Computed values

MgSiO3, (001) film, about 7 Å thick, with Se for the outermost O | r2SCAN meta-GGA | electron affinity (EA): 3.72 eV
orthorhombic LISe (010), d_slab = 12.8 Å | DFT (PBE) | electron affinity (EA): 4.24 eV